Simulation summary

Compound & Space group & Method & Result \\
\hline
SrLa$_4$Te$_5$ & I4/mmm & r²SCAN+rVV10 & formation energy per atom -1.87 eV per atom \\
Mo$_2$CrGa & Ama2 & r²SCAN & Mo 4d PDOS at E$_F$ (states/eV/Mo atom) 0.59; Cr 3d PDOS at E$_F$ (states/eV/Cr atom) 0.81; Ga 4s PDOS at E$_F$ (states/eV/Ga atom) 0.013; Ga 4p PDOS at E$_F$ (states/eV/Ga atom) 0.15 \\
anatase-type zirconium oxide & - & r²SCAN+SOC & spin splitting of the valence band 0.00 meV; k-linear spin-splitting coefficient of the valence band 0.00 eV Å; energy separation of the spin-split conduction bands 0.00 meV; SOC-induced spin-splitting parameter α (conduction band) 0.00 eV Å \\
BaV$_2$TeO$_8$ & P2$_1$/c & r²SCAN & ratio of bulk modulus to shear modulus 1.89; compressional wave velocity 3.91 km/s; shear wave velocity 2.18 km/s; average elastic wave velocity v$_m$ 2.42 km/s; T$_D$ 292 K; minimum lattice thermal conductivity 0.75 W/(m K) \\
SrSb3 & C2/m & r²SCAN+rVV10 & stiffness coefficient c$_{11}$ 58.3 GPa; stiffness coefficient c$_{12}$ 27.3 GPa; stiffness coefficient c$_{13}$ 22.1 GPa; stiffness coefficient c$_{22}$ 68.1 GPa; stiffness coefficient c$_{23}$ 7.0 GPa; stiffness coefficient c$_{33}$ 66.8 GPa \\
Au4GaBi2Sb & P2/m & r²SCAN & reflectance at 450 nm 81 %; reflectance at 550 nm 79 %; reflectance at 633 nm 80 %; reflectance at 650 nm 80 % \\
Sc$_5$Ni$_2$Si & I4/mcm & r²SCAN & imaginary dielectric function ε$_2$ (interband only) at 0.5 eV 79; imaginary dielectric function ε$_2$ (interband only) at 0.75 eV 47; imaginary dielectric function ε$_2$ (interband only) at 1 eV 37; imaginary dielectric function ε$_2$ (interband only) at 1.25 eV 27; imaginary dielectric function ε$_2$ (interband only) at 1.5 eV 22; imaginary dielectric function ε$_2$ (interband only) at 2 eV 16 \\
BSeF & C2/m & r²SCAN+rVV10 & effective electron mass in the b direction 0.15 m0; effective mass m$_n$* for electrons 3° away from the c axis 1.9 m0; m$_n$* at 3° to the bc-plane normal 5.8 m0 \\
Sr2MoO4 & Immm & r²SCAN+U & maximum integrated spin magnetization within an atomic sphere 1.01 μB \\
Ba$_2$Pd$_4$PtBi$_3$ & P$\bar{4}$m2 & r²SCAN+rVV10 & number of electrons in occupied 5p states per Ba atom 6.0; mean energy of the filled barium 5p states measured from the Fermi level -13.44 eV; number of electrons in occupied 4d states per Pd atom 9.4; mean energy of the filled palladium 4d states measured from the Fermi level -2.92 eV; number of electrons in occupied 5d states per Pt atom 9.3; mean energy of the filled platinum 5d states measured from the Fermi level -2.13 eV \\
K$_6$ZnF$_{12}$ & R$\bar{3}$ & r²SCAN & d$_{NN}$(Zn–F) 1.96 Å; distance between nearest fluorine atoms 1.97 Å; d$_{NN}$(K–F) 2.60 Å \\
RbScP2S6 & Fdd2 & r²SCAN+rVV10 & m$_h$* along c 2.4 m0; m$_h$* along b 3.3 m0; hole effective mass along the a axis 5.5 m0 \\